Simulation summary

At the DFT (r2SCAN) level, the (001) surface plane of rock-salt ScN (Fm-3m, #225) (13.6 Å thick layer) shows an electron affinity χ of 3.4 eV. According to PBE+D3(BJ), a 2D slab of 3R-WS2 (R3m, #160) (5 ML) (remark: doubtful) has an electron affinity χ of 3.9 eV. At the DFT (PBE) level, a (11-20) slab of Bi2 Ca1 Mg2 (ca. 10 Å thick) shows an electron affinity χ of 3.5 eV. According to PBE+D3, the (100) surface plane of θ-Al2O3 (C2/m, #12) (17.4 Å thick layer) has an electron affinity χ of 2.4 eV. In the lab, Al2O3 (amorphous) shows an electron affinity of 3 eV. At the HSE06+D3(BJ) level, the (111) surface plane of Cs2 Ge1 I6 (Fm-3m, #225) (6.5 Å thick layer) shows an electron affinity χ of 5.5 eV. At the DFT (PBEsol) level, the (11-20) surface plane of ordered Cd0.5Hg0.5S (R3m, #160) (8.4 Å thick layer) shows an electron affinity χ of 4.8 eV. According to DFT (PBEsol), the (100) surface plane of Al1 In2 Sb3 (I-4m2, #119) (6.8 Å thick layer) has an electron affinity χ of 4.7 eV. According to LAK, the (001) surface of ScLuO3 (C2/m) (5.9 Å film) has an electron affinity χ of 2.3 eV.